Simulation summary

## aqueous cleavage of the Si-N bond of Si(OSi(OH)3)(OH)2-NHSiH3 (a cluster model of nitride with silica on it) by water (helped by H3PO4), 3 further explicit waters, etchant at 1 mol/L, an alternative to the lowest path found, associative path
PBE0-D3(BJ)/SMD//B3LYP-D4 results
remark: this method missed its lab check; ωB97M-V's Si-N barriers are far below those from measured etch rates
ΔG‡ at 25 °C (maximum rise in G from the reactants or any prior minimum): 35.5 kJ mol⁻¹

## aqueous oxidation of the Si-Si bond of SiH3-SiH3 (a cluster model of silicon) by H2O2 with HF, 3 further explicit waters, etchant at 1 mol/L, its parts already together, one-step oxidation
ωB97M-V/C-PCM//B3LYP-D4 results
remark: this method missed its lab check
ΔG‡ at 25 °C (maximum rise in G from the reactants or any prior minimum): 142.8 kJ mol⁻¹
log10(k_Eyring/s⁻¹) per bond at 25 °C with 1 mol/L pre-associated etchant: -12.2